{"compound": "ordered In0.5Ga0.5Y2Sb3", "space_group": "#8", "method": "r²SCAN", "average first-shell bond length around the Sb site [angstrom]": 3.016}
{"compound": "BaSb", "space_group": "#12", "method": "GGA-PBEsol", "average first-shell bond length around the Sb site [angstrom]": 2.861}
{"compound": "Ca3Cd2Sb4", "space_group": "#12", "method": "r²SCAN", "average first-shell bond length around the Sb site [angstrom]": 3.079}
{"compound": "InGa2BSb3P", "space_group": "Cm", "method": "r²SCAN", "average first-shell bond length around the Sb site [angstrom]": 2.589}
{"compound": "InGaB3Sb5", "space_group": "Cm", "method": "r²SCAN", "remark": "doubtful: the result may have an error that comes from the set-up or the analysis", "average first-shell bond length around the Sb site [angstrom]": 2.406}